Simulation summary

* diamond-cubic Ge, Si-vacancy complex: HSE pairing energy (positive if bound) for Si$_{Ge}^{0}$ + v$_{Ge}^{0}$ ⇌ (Si$_{Ge}$–v$_{Ge}$)$^{0}$ -0.21 eV, pairing energy (positive if bound) for Si$_{Ge}^{0}$ + v$_{Ge}^{-1}$ ⇌ (Si$_{Ge}$–v$_{Ge}$)$^{-1}$ -0.24 eV, pairing energy (positive if bound) for Si$_{Ge}^{0}$ + v$_{Ge}^{-2}$ ⇌ (Si$_{Ge}$–v$_{Ge}$)$^{-2}$ -0.26 eV, pairing energy (positive if bound) for Si$_{Ge}^{0}$ + v$_{Ge}^{-3}$ ⇌ (Si$_{Ge}$–v$_{Ge}$)$^{-3}$ -0.23 eV
* diamond cubic Si [Fd$\bar{3}$m, no. 227], Cl at an interstitial site complexed with Sb at a substitutional site: r²SCAN (remark: Sb_Si–Cl_i(+2) is lower with its parts further apart) pairing energy (positive if bound) for Sb$_{Si}^{+1}$ + Cl$_{i}^{+1}$ ⇌ (Sb$_{Si}$–Cl$_{i}$)$^{+2}$ -0.43 eV
* sapphire (Al$_{2}$O$_{3}$), Cu at an interstitial site complexed with Al-site La: HSE (remark: La_Al–Cu_i(+4) may not be converged) pairing energy (positive if bound) for E$_{F}$ at the VBM -0.73 eV
* monoclinic HfO$_{2}$, missing Hf atom complexed with Hf-site W: HSE (remark: the host may rearrange around W_Hf–v_Hf(+1); W_Hf–v_Hf can rearrange into a lower defect; the host may rearrange around v_Hf(-1)) pairing energy (positive if bound) for W$_{Hf}^{+2}$ + v$_{Hf}^{-1}$ ⇌ (W$_{Hf}$–v$_{Hf}$)$^{+1}$ 0.93 eV